Compound  Symmetry  System  Theory  Result
WMoN2  P-3m1  +1.5% uniaxial strain along [0001], other dimensions held  DFT (r2SCAN)  computed band gap 0.0 eV
ordered W0.25Mo0.75O3  Pm  +1.2% biaxial strain in the (001) plane  rVV10  cell volume per atom 13 Å³ per atom